Simulation summary

We ran vdW-DF2 on SiMe3(NMe2) adsorbed on Ru(0001), with a quarter layer of O in hcp hollows (2×2) (non-dissociative adsorption, θ = 0.99 nm⁻²) (remark: not checked against measurements) and found that its E<sub>ad</sub> (negative values indicate attraction to the surface) is -0.75 eV. We ran rev-vdW-DF2 on Cu(hfac)2 adsorbed on Al-terminated θ-CuAl2(001) precovered with 2.7 C2H5 per nm² (1.83 nm² cell, hfac: hexafluoroacetylacetonate) (remark: this method missed its lab check on clean surfaces; the surface itself rearranges; it may split as it lands) and found that its adsorption energy, with more negative values meaning stronger binding is -5.74 eV. We ran CCSD(T)-corrected RPA+rSE//r²SCAN+rVV10 on AlCl3 on α-cristobalite SiO2(101) with 4.9 Si-H/nm² (undissociated, 0.61 molecules/nm²) (remark: not checked against measurements; counts from the monomer, though the vapour can be largely dimers) and found that its E<sub>ad</sub> (negative values indicate attraction to the surface) is -0.90 eV. When pyridine (C5H5N) on the clean (110) surface of tungsten (non-dissociative adsorption, θ = 0.88 nm⁻²) is calculated with rev-vdW-DF2 (remark: the same calculation in r2SCAN+rVV10 missed its lab check), the E<sub>ad</sub> (negative values indicate attraction to the surface) is -2.92 eV. When NH<sub>3</sub>(ads) on NbSi<sub>2</sub>(10-12) with Si termination is calculated with rev-vdW-DF2 (remark: this method missed its lab check), the adsorption energy, with more negative values meaning stronger binding is -0.90 eV. We ran RPBE-D3//r²SCAN+rVV10 on adsorbed WF<sub>6</sub> on fluorinated monoclinic-phase HfO<sub>2</sub>(001) with a bridging F density of 7.6 nm⁻² (non-dissociative adsorption, θ = 0.95 nm⁻²) (remark: not checked against measurements; one of several forms of this termination; the surface is metastable, as it has a lower form) and found that its E<sub>ad</sub> (negative values indicate attraction to the surface) is -0.32 eV. We ran r²SCAN+rVV10 on clean TaC(100) with adsorbed AlCl3 (undissociated, 0.78 molecules/nm²) (remark: this method missed its lab check; counts from the monomer, though the vapour can be largely dimers) and found that its E<sub>ad</sub> (negative values indicate attraction to the surface) is -2.98 eV. When H<sub>2</sub> adsorbed on Mo(110) with an F precoverage of 7.1 nm⁻² (periodic surface cell of 1.12 square nanometres) is calculated with rev-vdW-DF2 (remark: this method missed its lab check on clean surfaces; the layer rearranges into a higher form than its reference, and a lower one may exist), the adsorption energy, with more negative values meaning stronger binding is -0.10 eV. When SiH<sub>2</sub>Cl<sub>2</sub> on the clean bixbyite In<sub>2</sub>O<sub>3</sub>(111) surface (non-dissociative adsorption, θ = 0.56 nm⁻²) is calculated with RPBE-D3//r²SCAN+rVV10 (remark: not checked against measurements; at best metastable, as a reacted form is lower in r2SCAN+rVV10), the E<sub>ad</sub> (negative values indicate attraction to the surface) is -0.55 eV. When NH on a distorted clean cubic TaN(100) surface (non-dissociative adsorption, θ = 0.65 nm⁻²) is calculated with rev-vdW-DF2 (remark: the same calculation in r2SCAN+rVV10 missed its lab check; the thin slab distorts; the surface is metastable, as it has a lower form), the E<sub>ad</sub> (negative values indicate attraction to the surface) is -5.22 eV. We ran optB88-vdW//rev-vdW-DF2 on HI adsorbed on N/Ti-terminated TiN(100) (remark: the same calculation in rev-vdW-DF2 missed its lab check) and found that its adsorption energy, with more negative values meaning stronger binding is -0.43 eV. When InMe3 adsorbed on Si0.5Ge0.5(100)-(2×1), with one H on each dimer atom (non-dissociative adsorption, θ = 0.82 nm⁻²) is calculated with RPBE-D3//r²SCAN+rVV10 (remark: not checked against measurements; one random arrangement of the alloy; at best metastable, as a reacted form is lower in r2SCAN+rVV10), the E<sub>ad</sub> (negative values indicate attraction to the surface) is -0.44 eV. We ran r²SCAN+rVV10 on SiMe3Cl adsorbed on bare β-Ga2O3(010) (coverage 0.73 per nm², intact) (remark: not checked against measurements; the surface is metastable, as it has a lower form; at best metastable, as a reacted form is lower in r2SCAN+rVV10) and found that its E<sub>ad</sub> (negative values indicate attraction to the surface) is -1.16 eV. We ran r²SCAN+rVV10//rev-vdW-DF2 on atomic Cl adsorbed on Si-terminated C54-TiSi2(111) precovered with 17.6 Ti per nm² (periodic surface cell of 1.36 square nanometres) (remark: the same calculation in rev-vdW-DF2 missed its lab check on clean surfaces; the program warned about an electronic state) and found that its adsorption energy, with more negative values meaning stronger binding is -5.14 eV and its E<sub>ads</sub> − E<sub>ads</sub>(clean surface), positive if weaker is -1.82 eV. We ran RPBE-D3//r²SCAN+rVV10 on atomic H adsorbed on Si(110), with one H on each top Si atom (coverage 0.80 per nm²) (remark: not checked against measurements; at best metastable, as a reacted form is lower in r2SCAN+rVV10; a bond of the surface opens) and found that its E<sub>ad</sub> (negative values indicate attraction to the surface) is -0.99 eV and its adsorption energy relative to ½ H<sub>2</sub> is 1.29 eV. When atomic Cl adsorbed on bare 4H-SiC(11-20) (coverage 0.93 per nm²) is calculated with r²SCAN+rVV10 (remark: this method missed its lab check), the E<sub>ad</sub> (negative values indicate attraction to the surface) is -3.59 eV and the adsorption energy relative to ½ Cl<sub>2</sub> is -2.28 eV.